DFT results

Q: What does hybrid DFT (HSE06) give for free-standing 2H-MoTe2 monolayer with an adsorbed Sc atom (remark: the same atoms are lower as another defect; such sites, shapes and spins missed their lab check)?
A: The height of the Sc atom above the outermost atomic plane (q = +1) is 1.87 Å, the Bader net charge on scandium in charge state +1 is 1.17 e, the d_min(Sc–Te) in charge state 0 is 2.77 Å, the height of the Sc atom above the outermost atomic plane (q = 0) is 1.69 Å, the Bader net charge on scandium in charge state 0 is 1.33 e and the d_min(Sc–Te) in charge state -1 is 2.84 Å.